Task: estimate the r²SCAN result for Mg$_2$SrPAs (#156) (keeping the CaMg$_2$PAs lattice).
Answer: average nearest-neighbor distance ⟨d$_{NN}$⟩ 2.675 Å and average Sr-site bond length (6 nearest neighbors) 3.080 Å

Task: estimate the GGA-PBEsol result for Rh$_6$La$_2$BC (#225) (keeping the Sm$_2$Rh$_6$BC lattice).
Answer: average nearest-neighbor distance ⟨d$_{NN}$⟩ 2.238 Å and average La-site bond length (12 nearest neighbors) 2.945 Å

Task: estimate the r²SCAN result for BiCsN (#12) (+2% biaxial strain parallel to (010), zero out-of-plane strain).
Answer: average nearest-neighbor distance ⟨d$_{NN}$⟩ 2.568 Å, d$_{min}$(Cs–first shell) 3.381 Å and longest Cs–X distance (X = first-shell neighbor) 3.381 Å

Task: estimate the r²SCAN result for ZnHgSe2 (P3m1) (on the lattice of CdHgSe2).
Answer: average nearest-neighbor distance ⟨d$_{NN}$⟩ 2.616 Å and average Zn-site bond length (4 nearest neighbors) 2.606 Å

Task: estimate the r²SCAN result for HgCa$_2$O$_3$ (#166) (keeping the Cd$_2$HgO$_3$ lattice).
Answer: average nearest-neighbor distance ⟨d$_{NN}$⟩ 2.139 Å and average Ca-site bond length (6 nearest neighbors) 2.344 Å

Task: estimate the r²SCAN result for TaB (tantalum monoboride) (#63) (+1.6% biaxial strain parallel to (001), zero out-of-plane strain).
Answer: average nearest-neighbor distance ⟨d$_{NN}$⟩ 2.152 Å, d$_{min}$(Ta–first shell) 2.416 Å and longest Ta–X distance (X = first-shell neighbor) 2.614 Å

Task: estimate the r²SCAN result for PbSiO$_4$ (#65) (keeping the SnSiO$_4$ lattice).
Answer: average nearest-neighbor distance ⟨d$_{NN}$⟩ 1.800 Å and average Pb-site bond length (6 nearest neighbors) 2.073 Å

Task: estimate the r2SCAN+D3(BJ) result for Ti$_4$S$_2$Se$_5$Te (#156) (keeping the Hf$_4$S$_2$Se$_5$Te lattice).
Answer: average nearest-neighbor distance ⟨d$_{NN}$⟩ 2.573 Å and average Ti-site bond length (6 nearest neighbors) 2.596 Å

Q: What does r²SCAN give for NiCoZrSi$_2$ (#119) (+2% [001] uniaxial strain, lateral dimensions fixed)?
A: The average nearest-neighbor distance ⟨d$_{NN}$⟩ is 2.391 Å, the d$_{min}$(Ni–first shell) is 2.260 Å and the longest Ni–X distance (X = first-shell neighbor) is 2.260 Å.

Task: estimate the r²SCAN result for RbAuF$_4$ (rubidium tetrafluoroaurate(III)) (#71) (remark: doubtful: two programs disagree under PBEsol).
Answer: average nearest-neighbor distance ⟨d$_{NN}$⟩ 2.076 Å and a-axis lattice constant 5.196 Å

Q: What does r²SCAN give for Ag$_3$Zr$_2$ (#129) (+2% biaxial strain parallel to (100), zero out-of-plane strain)?
A: The average nearest-neighbor distance ⟨d$_{NN}$⟩ is 2.933 Å, the d$_{min}$(Ag–first shell) is 2.886 Å and the longest Ag–X distance (X = first-shell neighbor) is 3.585 Å.

Task: estimate the r²SCAN result for Pt3Al (P-6m2) (on the lattice of Au3Al).
Answer: average nearest-neighbor distance ⟨d$_{NN}$⟩ 2.674 Å and average Pt-site bond length (12 nearest neighbors) 2.939 Å

Q: What does r²SCAN give for Br4 K2 Pt1 (P4/mmm) (in the K₂PtCl₄ lattice)?
A: The average nearest-neighbor distance ⟨d$_{NN}$⟩ is 2.664 Å and the first-shell ⟨d⟩ at the Br site is 2.438 Å.

Q: What does HSE give for MgCdTeS (Pm) (+3.6% shear strain between [001] and [010])?
A: The average nearest-neighbor distance ⟨d$_{NN}$⟩ is 2.573 Å, the d$_{min}$(S–first shell) is 2.458 Å and the longest S–X distance (X = first-shell neighbor) is 2.696 Å.

Q: What does r²SCAN give for Ba3SrTa2O9 (P-3m1) (+2% biaxial strain in the (0001) plane, other dimensions held)?
A: The average nearest-neighbor distance ⟨d$_{NN}$⟩ is 2.195 Å, the d$_{min}$(Ba–first shell) is 2.905 Å and the longest Ba–X distance (X = first-shell neighbor) is 3.044 Å.

Q: What does r²SCAN give for Ti2PdAg (Fm-3m) (on the lattice of Sc2PdAg)?
A: The average nearest-neighbor distance ⟨d$_{NN}$⟩ is 2.904 Å and the average Ti-site bond length (8 nearest neighbors) is 2.904 Å.

Q: What does HSE give for Ba$_2$YTaO$_6$ (barium yttrium tantalate) (#12) (keeping the Ba$_2$LaTaO$_6$ lattice)?
A: The average nearest-neighbor distance ⟨d$_{NN}$⟩ is 2.237 Å and the average Y-site bond length (6 nearest neighbors) is 2.300 Å.

Task: estimate the HSE result for AgMoFr$_2$Cl$_6$ (#225) (keeping the Fr$_2$MoAgBr$_6$ lattice).
Answer: average nearest-neighbor distance ⟨d$_{NN}$⟩ 2.835 Å and average Cl-site bond length (2 nearest neighbors) 2.763 Å

Task: estimate the r²SCAN result for Ta$_2$Zr$_2$SiGe (#74) (+2% biaxial strain parallel to (001), zero out-of-plane strain).
Answer: average nearest-neighbor distance ⟨d$_{NN}$⟩ 2.782 Å, d$_{min}$(Zr–first shell) 2.842 Å and longest Zr–X distance (X = first-shell neighbor) 2.877 Å

Q: What does r²SCAN give for chalcopyrite BeGeN$_2$ (+2.4% biaxial strain parallel to (001), zero out-of-plane strain)?
A: The average nearest-neighbor distance ⟨d$_{NN}$⟩ is 1.828 Å, the d$_{min}$(N–first shell) is 1.810 Å and the longest N–X distance (X = first-shell neighbor) is 1.882 Å.

Q: What does HSE give for RuAsTe (#14) (strained +5.4% in shear between [100] and [010])?
A: The average nearest-neighbor distance ⟨d$_{NN}$⟩ is 2.477 Å, the d$_{min}$(Te–first shell) is 2.605 Å and the longest Te–X distance (X = first-shell neighbor) is 2.701 Å.

Q: What does HSE give for MgTiF$_6$ (magnesium fluorotitanate) (#225) (keeping the MgZrF$_6$ lattice)?
A: The average nearest-neighbor distance ⟨d$_{NN}$⟩ is 1.921 Å and the average Ti-site bond length (6 nearest neighbors) is 1.896 Å.

Task: estimate the HSE result for ScLuB$_2$O$_6$ (#148) (+1% [0001] uniaxial strain, lateral dimensions fixed).
Answer: average nearest-neighbor distance ⟨d$_{NN}$⟩ 1.539 Å, d$_{min}$(Sc–first shell) 2.128 Å and longest Sc–X distance (X = first-shell neighbor) 2.128 Å

Task: estimate the HSE result for ZnAl2Se4 (I-42m) (+2% biaxial strain in the (110) plane, other dimensions held).
Answer: average nearest-neighbor distance ⟨d$_{NN}$⟩ 2.433 Å, d$_{min}$(Zn–first shell) 2.491 Å and longest Zn–X distance (X = first-shell neighbor) 2.494 Å